transition-state theory on optB88-vdW//r2SCAN+rVV10 gives GeCl4 adsorbed on non-crystalline Si3N4 with 4.3 surface NH2 and 4.3 surface NH per square nanometer (1.16 nm² cell) (remark: not checked against measurements; includes a surface proton's move; one patch of a glass that a learned potential made; the slab has a lower form) a molecular desorption activation energy from the local Arrhenius slope at 250 °C of 1.06 eV, a log10 k_des (k_des in s⁻¹) for desorption of the intact molecule at 150 °C of 4.3, a log10 k_des (k_des in s⁻¹) for desorption of the intact molecule at 250 °C of 6.8, a log10 k_des (k_des in s⁻¹) for desorption of the intact molecule at 350 °C of 8.4 and a log10 k_des (k_des in s⁻¹) for desorption of the intact molecule at 450 °C of 9.6.

optB88-vdW//rev-vdW-DF2 predicts that the reaction MoO(NH2)Cl3* → MoOCl3* + NH2* on Mo/N-terminated β-Mo2N(001) (remark: the same calculation in rev-vdW-DF2 missed its lab check) has an E_TS − E_IS, with the adsorbed reactant as initial state of 0.85 eV.

r2SCAN predicts that a Zn atom (neighbours O at 1.94, 1.95, 1.98 and 2.01 Å; nearest metal Ga at 3.15 Å; 2.33 Å from the defect) at interstitial H (charge 0; as H on metal; nearest metals Zn at 1.8 Å, Zn at 2.3 Å, Ga at 2.5 Å, Ga at 2.9 Å and Ga at 3.1 Å) in amorphous Ga-Zn oxide (Ga:Zn = 5:1) (remark: a learned potential made the glass; the isotropic part lacks core polarization; this form is never the stable one in HSE06) has an a_iso(⁶⁷Zn) of -10.7 MHz, a smallest-magnitude principal value of the ⁶⁷Zn hyperfine tensor of -8.5 MHz, a principal value of A(⁶⁷Zn) with the second-largest magnitude of -11.3 MHz and a ⁶⁷Zn hyperfine coupling A_zz (largest-magnitude principal value) of -12.2 MHz.

PBEsol gives wurtzite AlN with Sc on 41.7% of the cation sites ((0001) film at +1% biaxial strain, one quasi-random Al28Sc20N48 cell, single domain) (remark: not checked against measurements) an e31 of -0.88 C m⁻², an e15 of -0.14 C m⁻² and an e31,f of -5.33 C m⁻².

r2SCAN+rVV10 gives wurtzite GaN alloyed with Ca and Hf at 12.5% and 12.5% of the cation sites, respectively (stress-free, one quasi-random Ga36Ca6Hf6N48 cell, lowest unconstrained path found for polarization reversal in 48 formula units) (remark: not checked against measurements) an energy barrier for polarization reversal of 75.2 meV per formula unit.

HSE06 on r2SCAN+rVV10 geometries predicts that tetragonal (P42/nmc) ZrO2 with Al on 6.25% of the cation sites and compensating vacancies on 1.56% of the O sites (stress-free, one quasi-random Zr30Al2O63 cell) (remark: not checked against measurements) has a HOMO energy relative to the polar Pca2_1 phase, anion-aligned of -0.12 eV and a CBM position referenced to the CBM of the polar Pca21 phase, using anion alignment of 0.15 eV.

r2SCAN+rVV10//rev-vdW-DF2 gives SiH2I(ads) → SiHI(ads) + H(ads) on TiSi(210) (Si termination, b < c < a setting) (remark: the same calculation in rev-vdW-DF2 missed its lab check) an E_TS − E_IS, with the adsorbed reactant as initial state of 0.39 eV.

HSE06 + Boltzmann transport with a constant mean free path predicts that SrCo2Al9 (space group P6/mmm) (r2SCAN structure) (remark: the same calculation in r2SCAN missed its lab check) has an ordinary Hall coefficient for B ∥ a and ω_cτ ≪ 1 at 295 K (R_H < 0 for electrons) of 13.0 ×10⁻¹⁰ m³/C, an ordinary weak-field Hall coefficient at 295 K with the field along the c axis (negative for electron-like carriers) of 6.30 ×10⁻¹⁰ m³/C and an orientationally averaged weak-field ordinary Hall coefficient at 295 K of 10.8 ×10⁻¹⁰ m³/C.